Calculated properties

MACE-MPA-0 (machine-learned potential) gives SnGe2SiO8 in C2 (remark: without LO-TO splitting) a highest-frequency Γ mode without LO–TO splitting of 988 cm^-1.

SevenNet-l3i5 (machine-learned potential) gives lanthanum yttriate in P3m1 (in the LaScO3 lattice) (remark: without LO-TO splitting) a highest-frequency Γ mode without LO–TO splitting of 501 cm^-1.